Calculations on Sc4S [R-3m] with r2SCAN yield a formation energy of -0.79 eV/atom.
With r2SCAN, we obtain for TlZn3GaO6 [R3m, No. 160] a formation energy of -1.53 eV/atom.